Calculated properties

the (011) surface of antipolar orthorhombic (Pbca) Hf0.5Zr0.5O2, long axis a, with water at a chemical potential of -1.0 eV from a free molecule's energy at 0 K, lowest termination found; r²SCAN+rVV10 (remark: not checked against measurements); water coverage 8.2 H2O per nm²
Ruddlesden-Popper Sr5Ti4O13 with 2 Pb for Sr in 2 formula units, lowest arrangement found, stress-free, space group P-1, the ideal Ruddlesden-Popper cell's axes a ≤ b; PBEsol on r²SCAN+rVV10 geometries (remark: not checked against measurements); mean Born effective charge of Ti along a 7.14 e; mean Born effective charge of Ti along b 6.75 e; mean Born effective charge of Ti along c 6.64 e; mean Born effective charge of O along a -3.23 e; mean Born effective charge of O along b -3.11 e; mean Born effective charge of O along c -3.12 e